Calculated properties

(11-20)-oriented rhombohedral Ir2PdNi surface (space group R-3m, No. 166), 8.1-Å-thick slab; vdW-DF-cx; density of states within about 0.2 eV of the Fermi level: 1.582 states/eV per atom
YPd2Si2, (100)-cut slab, approx. thickness 8 Å, Ni instead of the outermost Pd; DFT-PBEsol (remark: doubtful); density of states within about 0.2 eV of the Fermi level: 0.585 states/eV per atom
ζ-Ti4N3; DFT-HSE06; density of states within about 0.2 eV of the Fermi level: 0.341 states/eV per atom
PdNi3B2 (space group Fmm2), (110) surface, 7.5 Å film; SCAN+rVV10 (remark: doubtful: the cells may differ in a second way, such as a distortion that only some of them made, so their differences needn't come from the stated change); density of states within about 0.2 eV of the Fermi level: 0.550 states/eV per atom
(110)-oriented orthorhombic RuCo4Ni3 surface (space group Pmm2, No. 25), 8.1-Å-thick slab; DFT-HSE06; density of states within about 0.2 eV of the Fermi level: 0.242 states/eV per atom; spin polarisation near the Fermi level: -2.46 %; largest spin moment on one atom: 2.205 μB
monoclinic Hf2ZrV2Se10 (space group C2/m, No. 12), 2D sheet, 2 monolayers; rVV10; density of states within about 0.2 eV of the Fermi level: 0.479 states/eV per atom; largest spin moment on one atom: 1.276 μB
(001)-oriented orthorhombic ScTiNi surface (space group Pnma, No. 62), 3.7-Å-thick slab; DFT-r2SCAN; density of states within about 0.2 eV of the Fermi level: 1.417 states/eV per atom
(110)-oriented tetragonal Y2CoAl surface (space group P4/mmm, No. 123), 9.6-Å-thick slab; WC; density of states within about 0.2 eV of the Fermi level: 0.952 states/eV per atom; spin polarisation near the Fermi level: -11.60 %; largest spin moment on one atom: 0.850 μB
Au3Ag3In2 (space group P3m1), (11-20) surface, 7.4 Å film; HISS; density of states within about 0.2 eV of the Fermi level: 0.244 states/eV per atom
Ca6PdBi2, (10-10) film, about 7 Å thick (on the ordered crystal's own axes); DFT-PBEsol; density of states within about 0.2 eV of the Fermi level: 0.542 states/eV per atom
(100)-oriented monoclinic TaMo surface (space group C2/m, No. 12), 15.9-Å-thick slab; HISS (remark: doubtful); density of states within about 0.2 eV of the Fermi level: 0.446 states/eV per atom
(100)-oriented tetragonal TiTa2Ge2 surface (space group P4/mbm, No. 127), 10.1-Å-thick slab; HSEsol; density of states within about 0.2 eV of the Fermi level: 0.515 states/eV per atom
orthorhombic Hf3TiIn (space group Cmcm, No. 63); GAM; density of states within about 0.2 eV of the Fermi level: 0.984 states/eV per atom
tetragonal In2GaTe3 (space group I4/mmm, No. 139); DFT-PBEsol; density of states within about 0.2 eV of the Fermi level: 0.439 states/eV per atom
monoclinic LaCu2F6 (space group C2/m, No. 12); r²SCAN+D4; density of states within about 0.2 eV of the Fermi level: 0.326 states/eV per atom; spin polarisation near the Fermi level: -100 %; largest spin moment on one atom: 0.433 μB
hexagonal Ti4InBiN2 (space group P-6m2, No. 187); DFT-r2SCAN; density of states within about 0.2 eV of the Fermi level: 0.634 states/eV per atom
tetragonal Ti3Mo2Pt (space group P4/mmm, No. 123); DFT-r2SCAN; density of states within about 0.2 eV of the Fermi level: 0.928 states/eV per atom
tetragonal MnSi2 (manganese disilicide) (space group I4/mmm, No. 139); DFT-HSE06; density of states within about 0.2 eV of the Fermi level: 0.141 states/eV per atom; spin polarisation near the Fermi level: 89.00 %; largest spin moment on one atom: 1.329 μB
tetragonal Ru2NiCu (space group P4/mmm, No. 123); DFT (LDA); density of states within about 0.2 eV of the Fermi level: 1.163 states/eV per atom; mean Fermi velocity: 3.244 10⁵ m/s
(11-20)-oriented trigonal Ti3VC2Sb2 surface (space group P3m1, No. 156), 6.4-Å-thick slab; DFT (LDA); density of states within about 0.2 eV of the Fermi level: 0.630 states/eV per atom
AuAsTe, (010) film, about 8 Å thick (on the ordered crystal's own axes); DFT-HSE06; density of states within about 0.2 eV of the Fermi level: 0.259 states/eV per atom
(100)-oriented tetragonal Nb8Ir surface (space group I4/mmm, No. 139), 19.4-Å-thick slab; DFT-r2SCAN; density of states within about 0.2 eV of the Fermi level: 0.908 states/eV per atom
orthorhombic Ca3Pt2Au (space group Cmmm, No. 65); r²SCAN-L; density of states within about 0.2 eV of the Fermi level: 0.299 states/eV per atom
monoclinic Fe2IrRh6 (space group C2/m, No. 12); DFT-r2SCAN; density of states within about 0.2 eV of the Fermi level: 1.127 states/eV per atom; spin polarisation near the Fermi level: 20.21 %; largest spin moment on one atom: 3.167 μB